Computed values

antipolar Pbca phase of HfO2 with 3.12% cation-site Y and 1.56% anion-site H substitution, σ = 0, single SQS configuration, Hf31YO63H by HSE06 on r2SCAN+rVV10 geometries (remark: not checked against measurements) => highest filled level relative to the polar Pca21 phase's (aligned at the anions) -0.11 eV, lowest empty level relative to the polar Pca21 phase's (aligned at the anions) -0.17 eV